Computed values

compound	space group	case	method	remark	result	lab value
Hf2Ta2WC5	Imm2	-	DFT (PBEsol)	-	DOS within ~0.4 eV of EF 0.295 states/eV per atom; formation energy referenced to the Immm phases of Ta4WC5 and Hf4WC5 -13.27 meV/atom	-
W2MoReS8	Pm	-	rev-vdW-DF2	doubtful	DOS within ~0.4 eV of EF 0.346 states/eV per atom	-
ZrTaMo2Si8	C222	-	DFT (PBEsol)	-	DOS within ~0.4 eV of EF 0.361 states/eV per atom	-
Pd (palladium)	-	neutral monovacancy (v_Pd), 27-atom cell	DFT (PBE)	doubtful	DOS within ~0.4 eV of EF 1.560 states/eV per atom	-
Co7Al9	Pm-3m, #221	-	DFT (PBEsol)	-	DOS within ~0.4 eV of EF 0.541 states/eV per atom; near-EF spin polarization 10.45 %; largest atomic spin magnetic moment 0.303 μ_B	-
HfZr2TiSi4	Pm, #6	-	r2SCAN+SOC	-	DOS within ~0.4 eV of EF 0.308 states/eV per atom	-
AlB2-type hafnium diboride	-	neutral missing boron atom (v_B), 24-atom cell	DFT (PBEsol)	-	DOS within ~0.4 eV of EF 0.240 states/eV per atom	-
Hf2TaNbC4	C2/m, #12	neutral missing carbon atom (v_C) (site 4 of 4), 32-atom cell	DFT (PBEsol)	-	DOS within ~0.4 eV of EF 0.294 states/eV per atom	-
Ni (nickel)	-	-	DFT (PBE)	-	DOS within ~0.4 eV of EF 1.470 states/eV per atom; near-EF spin polarization -70.00 %; largest atomic spin magnetic moment 0.686 μ_B	ordered moment 0.6 μB (fcc, for Ni, 0 K, neutron diffraction)
SiC (carborundum)	I4/mmm, #139	carbon-site nitrogen (N_C), under +2% of biaxial strain in the (001) plane, 1 in 16	GFN1-xTB (tight binding)	doubtful: it relaxed to a cell whose proportions differ from the given one's by over 8%	DOS within ~0.4 eV of EF 0.060 states/eV per atom	-
Si2CGe	Pmn21, #31	-	GFN1-xTB (tight binding)	-	DOS within ~0.4 eV of EF 0.063 states/eV per atom	-
HfTiB2	P21/m, #11	neutral oxygen interstitial (O_i), 32-atom cell	DFT (PBE)	-	DOS within ~0.4 eV of EF 0.473 states/eV per atom	-
Mg14AgSb	P-6m2	neutral Sb-on-Mg antisite (next to 2 Ag and 10 Mg), 32-atom cell	DFT (LDA)	-	DOS within ~0.4 eV of EF 0.358 states/eV per atom	-
CSi7	R3m, #160	carbon-site aluminum (Al_C), 1 in 4	PW91	-	DOS within ~0.4 eV of EF 0.176 states/eV per atom	-
LiCu2F5	Cmcm, #63	-	DFT (PBEsol)	-	DOS within ~0.4 eV of EF 0.389 states/eV per atom; near-EF spin polarization -80.72 %; largest atomic spin magnetic moment 0.716 μ_B	-
La2Pt3AuSn4	Amm2, #38	-	DFT (LDA)	-	DOS within ~0.4 eV of EF 0.493 states/eV per atom	-